Relaxed structures from a DFT study of Au on In's site in InAl7N8 (Cm)

They can include metastable forms and reference structures, such as a clean host or a free molecule. Learned potentials proposed many of the starting structures, and made any amorphous part.

A periodic cell (Al28AuIn3N32, atomic moments summing to 1.5 μB), relaxed in r2SCAN with forces of up to 0.11 eV/Å left:
64
Lattice="-5.0701 6.3149 5.4776 5.0701 6.3149 -5.4776 -5.1002 6.3149 -5.4806" pbc="T T T"
Al -0.013 11.059 -8.176
N -0.734 9.484 -7.445
Al -2.62 9.478 -7.306
Al -2.511 12.63 -7.293
N -0.591 12.63 -7.266
Al -2.62 15.782 -7.307
N 1.892 6.315 -5.456
Al -5.099 9.444 -5.459
N -3.161 9.475 -5.451
In 0.005 9.455 -5.491
N 2.121 9.453 -5.462
In -5.083 12.63 -5.476
N -2.972 12.63 -5.461
Al -5.1 15.816 -5.459
N -3.162 15.785 -5.451
N -2.946 6.314 -5.44
Al -0.058 6.315 -5.443
Al -0.029 12.63 -5.423
N -0.687 7.782 -4.462
Al -2.572 7.904 -4.503
Al 2.541 7.869 -4.521
N -5.749 10.919 -4.48
Al -2.538 11.051 -4.518
N -0.658 11.14 -4.48
Al -2.538 14.21 -4.518
N -5.749 14.34 -4.479
N -5.74 8 -4.422
N -5.74 17.259 -4.421
N -3.177 4.716 -2.688
Al -0.021 4.757 -2.722
N 1.897 4.762 -2.712
Al -5.082 7.885 -2.699
N -3.177 7.914 -2.689
Al -0.021 7.873 -2.722
N 1.898 7.868 -2.712
Al -5.114 11.022 -2.731
N -3.202 11.026 -2.714
Al -0.011 11.062 -2.728
Al -5.114 14.237 -2.73
N -3.203 14.233 -2.714
N -0.78 12.63 -2.111
N -0.712 6.315 -1.952
N -5.804 9.46 -1.967
Al -2.497 3.149 -1.819
N -0.578 3.159 -1.819
Al -2.597 6.315 -1.813
Al -2.497 9.481 -1.818
N -0.578 9.471 -1.82
Al -7.616 12.63 -1.828
N -5.684 12.629 -1.826
Al -2.632 12.63 -1.839
Au -0.021 12.628 -0.162
N -3.142 6.315 0.038
In -5.065 9.49 -0.014
N -2.95 9.492 0.016
Al -2.528 4.726 0.954
N -5.728 7.804 0.998
Al -2.528 7.904 0.955
Al -7.642 11.04 0.975
Al -2.529 11.076 0.957
N -5.757 11.163 1.015
Al -5.082 7.884 2.749
N -3.167 4.747 2.76
N -3.168 7.883 2.76

A periodic cell (Al28AuIn3N32, charge +2, atomic moments summing to 1.5 μB), relaxed in r2SCAN with forces of up to 0.11 eV/Å left:
64
Lattice="-5.0701 6.3149 5.4776 5.0701 6.3149 -5.4776 -5.1002 6.3149 -5.4806" pbc="T T T"
Al -0.012 11.056 -8.17
N -0.726 9.486 -7.451
Al -2.613 9.485 -7.316
Al -2.519 12.628 -7.3
N -0.593 12.627 -7.277
Al -2.616 15.775 -7.313
N -3.026 6.346 -5.459
Al -0.047 6.319 -5.454
N 1.911 6.314 -5.455
Al -5.072 9.502 -5.489
N -3.152 9.492 -5.458
In -0.005 9.475 -5.491
N 2.12 9.452 -5.46
In -5.086 12.631 -5.487
N -2.977 12.632 -5.472
Al -5.09 15.766 -5.487
N -3.162 15.78 -5.457
Al -0.021 12.628 -5.422
N -0.692 7.781 -4.481
Al 2.497 7.876 -4.52
N -5.71 8.013 -4.455
Al -2.562 7.953 -4.495
N -5.748 10.921 -4.474
Al -2.542 11.068 -4.519
Al -2.545 14.197 -4.52
N -5.752 14.337 -4.474
N -5.761 17.241 -4.466
N -0.66 11.162 -4.445
N -3.186 4.712 -2.702
Al -0.03 4.763 -2.733
N 1.894 4.759 -2.726
Al -5.066 7.883 -2.671
N -3.176 7.916 -2.699
Al -0.027 7.862 -2.731
N 1.899 7.869 -2.724
Al -5.106 11.022 -2.728
N -3.189 11.036 -2.71
Al 0.017 11.013 -2.724
Al -5.106 14.234 -2.729
N -3.183 14.216 -2.708
N -0.717 6.311 -1.96
N -5.8 9.452 -1.977
N -0.707 12.614 -1.98
Al -7.603 12.636 -1.877
Al -2.498 3.148 -1.822
N -0.576 3.162 -1.822
Al -2.598 6.312 -1.817
Al -2.501 9.479 -1.818
N -0.578 9.457 -1.822
N -5.688 12.629 -1.82
Al -2.653 12.621 -1.824
Au -0.003 0.035 -0.017
N -3.143 6.311 0.032
In -5.09 9.47 -0.008
N -2.971 9.485 0.012
Al -2.534 7.899 0.946
Al -2.528 4.73 0.95
N -5.735 7.779 1.032
Al -7.65 11.011 0.98
Al -2.576 11.058 0.952
N -5.778 11.172 0.993
N -3.159 4.745 2.765
Al -5.055 7.913 2.754
N -3.162 7.886 2.76

A periodic cell (Al28AuIn3N32, charge +4), relaxed in r2SCAN with forces of up to 0.29 eV/Å left:
64
Lattice="-5.0701 6.3149 5.4776 5.0701 6.3149 -5.4776 -5.1002 6.3149 -5.4806" pbc="T T T"
Al -0.042 11.086 -8.208
N -0.749 9.527 -7.468
Al -2.605 9.52 -7.301
Al -2.541 12.63 -7.306
N -0.62 12.63 -7.283
Al -2.605 15.741 -7.301
N -3.172 9.482 -5.462
In -0.06 9.501 -5.517
N 2.037 9.481 -5.496
In -5.072 12.63 -5.505
N -2.967 12.63 -5.471
N -3.172 15.778 -5.462
Al -0.106 6.315 -5.383
N 1.908 6.315 -5.411
Al -0.031 12.629 -5.426
N -0.72 7.794 -4.481
Al -2.563 8.015 -4.46
Al 2.424 7.979 -4.479
N -5.857 8.079 -4.471
N -5.762 10.932 -4.513
Al -2.557 11.081 -4.509
Al -2.556 14.179 -4.509
N -5.761 14.329 -4.513
N -5.857 17.181 -4.471
N -0.673 11.192 -4.383
Al 0.149 10.801 -2.817
Al -5.135 10.933 -2.791
Al -5.135 14.327 -2.791
N -3.216 4.721 -2.725
Al -0.061 4.79 -2.716
N 1.839 4.753 -2.7
Al -0.061 7.84 -2.716
Al -5.113 7.859 -2.731
N -3.216 7.91 -2.725
N 1.84 7.878 -2.7
N -3.222 11.021 -2.72
N -3.222 14.239 -2.72
N -0.761 6.315 -1.954
N -5.819 9.418 -1.99
Al -7.467 12.63 -2.046
Al -2.535 3.149 -1.823
N -0.604 3.171 -1.821
Al -2.634 6.315 -1.831
Al -2.535 9.482 -1.822
N -0.604 9.46 -1.821
N -5.526 12.63 -1.827
Al -3.26 12.63 -1.821
N -9.178 12.63 -0.738
N -8.072 12.63 -0.099
Au -0.739 12.63 -0.065
Al -0.011 3.169 -0.002
N -3.167 6.316 0.013
In -5.13 9.444 -0.039
N -3.033 9.464 -0.018
Al -0.011 9.462 -0.002
Al -2.525 4.732 0.868
Al -2.524 7.899 0.869
Al -7.632 10.929 1.017
Al -2.646 10.967 0.999
N -5.79 11.152 0.997
N -5.742 7.753 1.095
N -3.091 4.725 2.718
N -3.09 7.906 2.718
Al -4.921 8.144 2.66

A periodic cell (Al28AuIn3N32, charge -2), relaxed in r2SCAN with forces of up to 0.13 eV/Å left:
64
Lattice="-5.0701 6.3149 5.4776 5.0701 6.3149 -5.4776 -5.1002 6.3149 -5.4806" pbc="T T T"
Al -0.035 11.057 -8.234
N -0.724 9.479 -7.43
Al -2.607 9.477 -7.306
Al -2.495 12.629 -7.294
N -0.58 12.63 -7.262
Al -2.608 15.782 -7.306
In 0.015 9.473 -5.483
N 2.118 9.461 -5.477
In -5.069 12.63 -5.481
N -2.956 12.63 -5.457
N -2.717 6.315 -5.437
Al -0.12 6.315 -5.436
N 1.841 6.315 -5.448
Al -5.111 9.394 -5.434
N -3.146 9.48 -5.447
Al -0.022 12.63 -5.415
N -3.145 15.779 -5.447
Al -5.111 15.866 -5.434
Al -2.545 7.891 -4.515
Al 2.572 7.858 -4.536
N -5.735 10.93 -4.494
Al -2.525 11.049 -4.506
N -0.645 11.149 -4.455
Al -2.525 14.21 -4.506
N -5.734 14.33 -4.494
N -0.65 7.815 -4.435
N -5.782 8.022 -4.429
N -5.782 17.237 -4.429
Al -5.104 7.888 -2.756
N -3.179 4.717 -2.7
Al -0.002 4.745 -2.71
N 1.905 4.764 -2.698
N -3.178 7.912 -2.7
Al -0.002 7.884 -2.71
N 1.905 7.865 -2.697
Al -5.115 11.021 -2.739
N -3.21 11.015 -2.716
Al -0.012 11.099 -2.666
Al -5.115 14.238 -2.74
N -3.211 14.244 -2.716
N -0.856 12.629 -2.102
N -0.71 6.315 -1.956
N -5.794 9.465 -1.953
N -5.662 12.63 -1.859
Al -2.494 3.154 -1.824
N -0.576 3.161 -1.811
Al -2.601 6.315 -1.827
Al -2.494 9.476 -1.824
N -0.576 9.468 -1.811
Al -7.62 12.63 -1.806
Al -2.655 12.63 -1.809
Au -9.922 12.63 -0.26
N -3.134 6.315 0.031
In -5.054 9.472 -0.005
N -2.952 9.484 0.001
Al -2.51 4.719 0.946
Al -2.51 7.911 0.946
Al -2.498 11.087 0.942
N -5.715 7.795 1.022
Al -7.615 11.053 0.963
N -5.72 11.13 1.042
N -3.15 4.739 2.742
N -3.15 7.891 2.742
Al -5.082 7.845 2.812

A periodic cell (Al28AuIn3N32, charge -1, atomic moments summing to 0.8 μB), relaxed in r2SCAN with forces of up to 0.13 eV/Å left:
64
Lattice="-5.0701 6.3149 5.4776 5.0701 6.3149 -5.4776 -5.1002 6.3149 -5.4806" pbc="T T T"
Al -0.032 11.063 -8.21
N -0.736 9.483 -7.447
Al -2.623 9.475 -7.31
Al -2.515 12.63 -7.293
N -0.596 12.63 -7.265
Al -2.623 15.785 -7.31
N 1.838 6.315 -5.456
Al -5.116 9.415 -5.453
N -3.164 9.47 -5.45
In 0 9.476 -5.492
N 2.107 9.461 -5.476
In -5.091 12.629 -5.478
N -2.979 12.63 -5.459
Al -5.116 15.845 -5.453
N -3.163 15.79 -5.45
Al -0.12 6.315 -5.45
Al -0.033 12.63 -5.421
Al -2.544 7.884 -4.523
Al 2.512 7.857 -4.534
N -5.75 10.915 -4.487
Al -2.542 11.049 -4.513
N -0.662 11.152 -4.464
Al -2.542 14.21 -4.513
N -5.75 14.344 -4.487
N -0.657 7.81 -4.446
N -5.809 8.002 -4.429
N -5.809 17.258 -4.429
N -3.185 4.718 -2.708
Al -0.017 4.747 -2.712
N 1.89 4.763 -2.7
Al -5.102 7.881 -2.733
N -3.185 7.912 -2.708
Al -0.017 7.883 -2.712
N 1.89 7.867 -2.7
Al -5.106 11.021 -2.739
N -3.202 11.022 -2.716
Al -0.025 11.095 -2.693
Al -5.106 14.238 -2.739
N -3.202 14.238 -2.716
N -0.721 6.315 -1.955
N -5.806 9.461 -1.969
N -0.794 12.63 -2.038
N -5.657 12.63 -1.869
Al -2.502 3.152 -1.827
N -0.583 3.154 -1.814
Al -2.608 6.315 -1.828
Al -2.501 9.478 -1.827
N -0.583 9.476 -1.814
Al -7.593 12.63 -1.839
Al -2.622 12.63 -1.811
N -3.145 6.315 0.031
In -5.07 9.469 -0.014
N -2.963 9.483 0.002
Au -9.987 12.63 -0.035
N -7.817 12.63 -0.006
Al -2.531 4.72 0.949
Al -2.531 7.91 0.949
Al -2.558 11.088 0.943
N -5.732 7.793 1.013
Al -7.615 11.061 0.955
N -5.727 11.134 1.032
N -3.169 4.747 2.75
N -3.169 7.884 2.75
Al -5.095 7.849 2.785

A periodic cell (Al28AuIn3N32, charge +1, atomic moments summing to 2.3 μB), relaxed in r2SCAN with forces of up to 0.10 eV/Å left:
64
Lattice="-5.0701 6.3149 5.4776 5.0701 6.3149 -5.4776 -5.1002 6.3149 -5.4806" pbc="T T T"
Al -0.013 11.056 -8.18
N -0.731 9.487 -7.452
Al -2.616 9.482 -7.313
Al -2.517 12.63 -7.301
N -0.592 12.63 -7.279
Al -2.616 15.778 -7.313
N -2.938 6.315 -5.466
N 1.891 6.315 -5.452
Al -5.092 9.479 -5.474
N -3.157 9.482 -5.456
In -0.01 9.479 -5.489
N 2.104 9.462 -5.468
In -5.087 12.63 -5.486
N -2.976 12.63 -5.47
Al -5.092 15.781 -5.474
N -3.157 15.777 -5.456
Al -0.057 6.315 -5.45
Al -0.025 12.63 -5.423
N -0.683 7.787 -4.473
Al -2.558 7.922 -4.509
Al 2.504 7.88 -4.528
N -5.764 8.023 -4.458
N -5.75 10.924 -4.477
Al -2.545 11.061 -4.517
Al -2.545 14.199 -4.517
N -5.75 14.336 -4.476
N -5.764 17.236 -4.457
N -0.665 11.165 -4.444
N -3.182 4.716 -2.707
Al -0.022 4.76 -2.729
N 1.895 4.76 -2.718
Al -5.083 7.889 -2.702
N -3.182 7.914 -2.708
Al -0.022 7.869 -2.728
N 1.895 7.87 -2.718
Al -5.105 11.024 -2.731
N -3.191 11.034 -2.71
Al 0.005 11.04 -2.712
Al -5.106 14.235 -2.73
N -3.191 14.225 -2.71
N -0.718 6.315 -1.961
N -5.801 9.458 -1.974
N -0.739 12.63 -1.984
Al -7.591 12.63 -1.859
Al -2.502 3.153 -1.822
N -0.58 3.165 -1.819
Al -2.601 6.315 -1.822
Al -2.501 9.476 -1.822
N -0.579 9.465 -1.819
N -5.674 12.63 -1.829
Al -2.651 12.63 -1.817
N -3.145 6.315 0.031
In -5.08 9.465 -0.011
N -2.966 9.482 0.009
Au -10.136 12.63 -0.025
Al -2.531 4.729 0.949
Al -2.531 7.901 0.949
Al -2.566 11.065 0.95
N -5.735 7.779 1.033
Al -7.628 11.022 0.969
N -5.753 11.158 1.004
N -3.164 4.748 2.763
Al -5.066 7.904 2.766
N -3.164 7.882 2.762

A periodic cell (Al28AuIn3N32, charge +3, atomic moments summing to 0.8 μB), relaxed in r2SCAN:
64
Lattice="-5.0701 6.3149 5.4776 5.0701 6.3149 -5.4776 -5.1002 6.3149 -5.4806" pbc="T T T"
Al 0.01 11.071 -8.138
N -0.726 9.5 -7.457
Al -2.613 9.491 -7.315
Al -2.52 12.634 -7.294
N -0.593 12.634 -7.27
Al -2.613 15.777 -7.314
N -3.068 6.319 -5.459
Al -0.05 6.319 -5.457
N 1.917 6.319 -5.457
Al -5.065 9.506 -5.503
N -3.153 9.489 -5.458
In -0.013 9.478 -5.488
N 2.113 9.456 -5.459
In -5.085 12.634 -5.485
N -2.981 12.634 -5.469
Al -5.065 15.761 -5.502
N -3.153 15.779 -5.457
N -0.705 7.78 -4.486
Al 2.476 7.883 -4.515
N -5.727 7.983 -4.458
Al -2.575 7.954 -4.488
N -5.75 10.913 -4.474
Al -2.545 11.071 -4.519
Al -2.545 14.197 -4.519
N -5.75 14.355 -4.473
N -5.727 17.284 -4.458
N -0.662 11.17 -4.444
N -3.175 4.718 -2.694
Al -0.031 4.773 -2.731
N 1.895 4.766 -2.721
Al -5.06 7.882 -2.661
N -3.175 7.921 -2.694
Al -0.031 7.866 -2.731
N 1.896 7.873 -2.721
Al -5.103 11.024 -2.726
N -3.183 11.044 -2.707
Al 0.029 11.012 -2.735
Al -5.103 14.243 -2.725
N -3.183 14.224 -2.708
N -0.713 6.319 -1.956
N -5.796 9.453 -1.98
N -0.696 12.634 -1.975
Al -7.607 12.634 -1.887
Al -2.497 3.152 -1.819
N -0.575 3.169 -1.823
Al -2.591 6.319 -1.811
Al -2.497 9.486 -1.818
N -0.575 9.47 -1.823
N -5.691 12.634 -1.82
Al -2.665 12.634 -1.83
N -3.138 6.319 0.036
In -5.083 9.475 -0.011
N -2.957 9.498 0.019
Au -0.048 12.634 -0.021
Al -5.085 6.319 0.057
Al -2.534 4.734 0.949
Al -2.534 7.904 0.95
N -5.731 7.783 1.033
Al -7.645 10.999 0.99
Al -2.594 11.07 0.964
N -5.775 11.174 0.991
Al -5.041 7.941 2.743
N -3.156 4.746 2.762
N -3.156 7.892 2.762

A periodic cell (Al28AuIn3N32, atomic moments summing to 1.5 μB), relaxed in r2SCAN with forces of up to 0.13 eV/Å left:
64
Lattice="-5.0701 6.3149 5.4776 5.0701 6.3149 -5.4776 -5.1002 6.3149 -5.4806" pbc="T T T"
Al -0.021 11.056 -8.176
N -0.743 9.484 -7.431
Al -2.628 9.469 -7.281
Al -2.516 12.62 -7.269
Al -2.627 15.771 -7.28
N -0.595 12.621 -7.248
In -0.005 9.47 -5.471
In -5.098 12.62 -5.452
N -2.85 6.305 -5.374
Al -0.087 6.304 -5.407
N 1.853 6.306 -5.428
Al -5.105 9.437 -5.439
N -3.161 9.466 -5.421
N 2.106 9.451 -5.436
N -2.986 12.62 -5.437
Al -0.034 12.62 -5.398
Al -5.105 15.803 -5.439
N -3.162 15.774 -5.421
Al 2.516 7.849 -4.512
Al -2.543 7.898 -4.468
N -5.76 10.906 -4.454
Al -2.552 11.046 -4.485
Al -2.552 14.194 -4.485
N -5.76 14.334 -4.454
N -0.663 7.797 -4.431
N -5.766 7.979 -4.44
N -0.67 11.148 -4.433
N -5.766 17.262 -4.44
N -3.185 4.705 -2.669
Al -0.014 4.742 -2.694
N 1.899 4.751 -2.687
Al -5.09 7.869 -2.699
N -3.184 7.905 -2.668
Al -0.014 7.868 -2.695
N 1.9 7.86 -2.686
Al -5.121 11.01 -2.706
N -3.219 11.01 -2.687
Al -0.037 11.062 -2.678
Al -5.121 14.231 -2.707
N -3.218 14.23 -2.686
N -5.812 9.441 -1.953
N -0.843 12.62 -2
N -0.717 6.305 -1.933
Al -2.508 3.143 -1.79
N -0.587 3.151 -1.79
Al -2.603 6.305 -1.793
Al -2.507 9.468 -1.79
N -0.585 9.459 -1.79
Al -7.601 12.619 -1.785
N -5.68 12.621 -1.806
Al -2.679 12.62 -1.795
Au -10.015 12.62 -0.16
In -5.076 9.455 0.007
N -2.964 9.474 0.041
N -3.15 6.305 0.063
Al -2.54 4.717 0.985
N -5.74 7.777 1.045
Al -2.54 7.893 0.986
Al -7.613 11.027 1.009
N -5.734 11.128 1.048
Al -2.554 11.076 0.965
N -3.183 4.744 2.798
Al -5.106 7.863 2.8
N -3.182 7.865 2.799

A periodic cell (Al56AuIn7N64, atomic moments summing to 1.5 μB), relaxed in r2SCAN:
128
Lattice="-10.1702 -6.3149 -0.003 10.1702 -6.3149 0.003 0.0301 -6.3149 10.9582" pbc="T T T"
In -5.078 -9.473 0.003
N -2.962 -9.485 0.012
Al -0.013 -9.501 0.024
N 1.928 -9.476 0.034
N -8.024 -6.313 0.048
Al -5.11 -6.315 0.045
N -3.154 -6.315 0.033
In -0.003 -6.315 0.007
N 2.109 -6.314 0.014
Al 5.043 -6.315 0.037
N 6.991 -6.315 0.019
In -5.078 -3.157 0.003
N 1.928 -3.153 0.034
N -2.962 -3.145 0.012
Al -0.013 -3.128 0.021
Al -2.536 -11.075 0.951
Al 2.532 -11.042 0.983
N -0.655 -8.028 1.008
Al -7.638 -7.9 0.979
Al -2.532 -7.903 0.957
Al 2.542 -7.893 0.961
Al 7.632 -7.869 0.953
N -5.75 -7.782 1.019
N 4.42 -7.782 1.019
N -5.75 -4.848 1.019
N 4.419 -4.847 1.019
Al -2.532 -4.727 0.957
Al 2.542 -4.736 0.961
N -0.654 -4.601 1.006
N -0.647 -1.673 1.048
N -0.645 -10.955 1.052
Al 0.012 -14.195 2.773
N -3.18 -11.075 2.76
Al 0.013 -11.061 2.776
Al 5.077 -11.067 2.765
N 1.919 -11.033 2.789
N -8.253 -7.911 2.785
Al -5.093 -7.877 2.762
N -3.176 -7.878 2.763
Al -0.009 -7.921 2.753
N 1.907 -7.913 2.769
Al 5.075 -7.873 2.76
N 6.991 -7.869 2.763
N -3.177 -4.751 2.762
Al 5.075 -4.756 2.76
Al -0.009 -4.708 2.751
N 1.907 -4.716 2.769
N -0.709 -9.487 3.512
N -5.784 -6.315 3.532
N 4.374 -6.315 3.528
N -0.71 -3.14 3.508
Al -2.598 -9.479 3.649
Al -2.491 -12.629 3.658
N -0.57 -12.629 3.692
Al 2.501 -12.63 3.67
Al -7.573 -9.476 3.662
N -5.654 -9.475 3.668
Al 2.597 -9.468 3.666
N 4.517 -9.469 3.67
Al 7.571 -9.465 3.651
Al -2.491 -6.315 3.652
N -0.57 -6.314 3.651
Al 2.485 -6.315 3.657
In 0.02 -15.774 5.465
In -5.069 -12.63 5.479
N -2.958 -12.63 5.487
Al -0.01 -12.63 5.535
N 1.942 -12.63 5.518
N -8.04 -9.472 5.489
Al -5.095 -9.475 5.52
N -3.144 -9.477 5.503
In 0.021 -9.487 5.467
N 2.132 -9.473 5.492
Al 5.075 -9.469 5.523
N 7.026 -9.468 5.505
In -5.06 -6.315 5.489
N -2.95 -6.315 5.485
Al -0.014 -6.315 5.511
N 1.94 -6.315 5.507
Al -2.529 -14.206 6.439
Al 2.559 -14.212 6.443
Al -7.613 -11.051 6.436
Al -2.529 -11.054 6.439
Al 2.56 -11.048 6.443
Al 7.65 -11.049 6.435
Al -2.52 -7.896 6.432
Al 2.558 -7.893 6.439
N -0.65 -14.096 6.503
N -0.65 -11.165 6.504
N -5.734 -10.94 6.499
N 4.436 -10.936 6.497
N -5.735 -8.009 6.494
N 4.437 -8.005 6.502
N -0.642 -7.798 6.468
N -0.642 -4.833 6.47
N -3.17 -14.225 8.249
Al 0.002 -14.192 8.243
Al 5.081 -14.232 8.239
N -8.254 -11.069 8.241
Al 0.002 -11.069 8.243
Al -5.088 -11.037 8.243
N -3.171 -11.036 8.249
Al 5.081 -11.028 8.239
N 6.99 -11.025 8.24
N -3.181 -7.922 8.236
Al 0.001 -7.881 8.221
N 1.917 -7.876 8.244
Al 5.083 -7.909 8.246
Al 0.001 -4.751 8.223
N 1.918 -14.194 8.252
N 1.918 -11.066 8.251
N -0.765 -6.318 8.86
N -0.697 -12.631 9.01
N -5.785 -9.475 9.01
N 4.386 -9.47 9.013
Al -2.484 -15.791 9.133
N -0.564 -15.791 9.14
Al 2.499 -15.793 9.139
Al -7.594 -12.63 9.142
Al -2.586 -12.63 9.137
Al 2.598 -12.63 9.14
N 4.519 -12.63 9.143
Al 7.557 -12.631 9.118
Al -2.485 -9.47 9.133
N -0.564 -9.471 9.138
Al 2.499 -9.467 9.139
N -5.662 -12.63 9.158
Au 0.016 -6.31 10.794

A periodic cell (Al56AuIn7N64, charge +2, atomic moments summing to 1.5 μB), relaxed in r2SCAN with forces of up to 0.11 eV/Å left:
128
Lattice="-10.1702 -6.3149 -0.003 10.1702 -6.3149 0.003 0.0301 -6.3149 10.9582" pbc="T T T"
In -5.079 -9.457 0.003
N -2.957 -9.477 0.014
N 1.934 -9.459 0.027
Al 0.005 -9.442 0.013
N -8.144 -6.306 0.008
Al -5.101 -6.313 0.034
N -3.16 -6.313 0.031
In 0.018 -6.312 0.001
N 2.131 -6.31 0.009
Al 5.049 -6.311 0.037
N 7.043 -6.312 0.029
In -5.08 -3.165 0.003
Al 0.002 -3.181 0.011
N 1.932 -3.162 0.026
N -2.959 -3.148 0.013
Al -2.576 -11.051 0.971
Al 2.513 -11.002 0.984
N -0.642 -10.923 1.041
N -0.653 -8.01 1.016
Al -7.659 -7.933 0.981
Al -2.531 -7.892 0.961
Al 2.558 -7.878 0.965
Al 7.595 -7.888 0.973
N -5.786 -7.762 1.004
N 4.44 -7.78 1.019
N -5.784 -4.861 1.002
N 4.441 -4.843 1.019
Al -2.532 -4.732 0.96
Al 2.558 -4.743 0.966
N -0.654 -4.613 1.016
N -0.65 -1.702 1.035
Al 0.013 -14.205 2.808
N -3.173 -11.071 2.769
Al 5.067 -11.071 2.762
Al 0.016 -11.048 2.813
N 1.91 -11.029 2.778
N -8.263 -7.91 2.774
Al -5.103 -7.869 2.758
N -3.185 -7.873 2.757
Al 0.003 -7.907 2.758
N 1.915 -7.908 2.767
Al 5.077 -7.871 2.767
N 6.997 -7.867 2.771
N -3.185 -4.751 2.756
Al 5.076 -4.753 2.767
Al 0.002 -4.718 2.758
N 1.914 -4.717 2.767
N -0.713 -9.474 3.513
N -5.795 -6.313 3.526
N 4.379 -6.312 3.528
N -0.713 -3.15 3.511
Al -2.495 -12.627 3.671
N -0.571 -12.628 3.681
Al 2.497 -12.628 3.671
Al -7.573 -9.48 3.664
N -5.655 -9.468 3.661
Al -2.607 -9.467 3.655
Al 2.598 -9.46 3.668
N 4.515 -9.47 3.663
Al 7.562 -9.471 3.656
Al -2.498 -6.312 3.655
N -0.572 -6.312 3.665
Al 2.492 -6.312 3.659
In -5.06 -12.628 5.48
N -2.95 -12.628 5.495
Al -0.003 -12.628 5.535
N 1.945 -12.628 5.513
In -10.15 -9.469 5.473
N -8.04 -9.469 5.487
Al -5.088 -9.467 5.515
N -3.135 -9.468 5.508
In 0.02 -9.472 5.478
N 2.13 -9.472 5.492
Al 5.083 -9.472 5.518
N 7.035 -9.471 5.509
In -5.059 -6.313 5.478
N -2.947 -6.313 5.487
Al 0.003 -6.313 5.516
N 1.949 -6.313 5.51
Al -2.521 -14.206 6.441
Al 2.57 -14.206 6.439
Al -7.597 -11.045 6.424
Al -2.521 -11.05 6.441
Al 2.571 -11.049 6.44
Al 7.649 -11.05 6.435
Al -2.521 -7.89 6.433
Al 2.574 -7.895 6.427
N -0.641 -14.098 6.499
N -0.642 -11.158 6.499
N -5.723 -10.934 6.494
N 4.449 -10.936 6.498
N -5.722 -8.004 6.495
N 4.447 -8.006 6.497
N -0.639 -7.774 6.506
N -0.639 -4.852 6.507
Al 0.046 -17.329 8.228
Al 0.016 -14.181 8.236
N 1.93 -14.187 8.248
Al 5.095 -14.222 8.236
N -8.233 -11.056 8.241
Al 0.016 -11.076 8.236
N 1.93 -11.068 8.248
Al -5.079 -11.028 8.235
Al 5.097 -11.031 8.236
N 7.021 -11.033 8.248
N -3.15 -7.907 8.247
Al 0.045 -7.929 8.226
N 1.936 -7.884 8.245
Al 5.091 -7.911 8.238
N -3.166 -14.225 8.253
N -3.166 -11.033 8.252
N -0.688 -12.629 9.009
N -5.764 -9.466 9.007
N 4.406 -9.473 9.009
N -0.66 -6.316 8.961
Al -2.474 -15.782 9.133
N -0.551 -15.781 9.149
Al 2.521 -15.771 9.132
Al -7.575 -12.627 9.084
Al -2.575 -12.629 9.134
Al 2.618 -12.627 9.133
N 4.546 -12.627 9.149
Al 7.549 -12.627 9.129
Al -2.474 -9.475 9.131
N -0.551 -9.476 9.148
Al 2.522 -9.482 9.133
N -5.666 -12.627 9.16
Au 10.149 -12.619 10.92
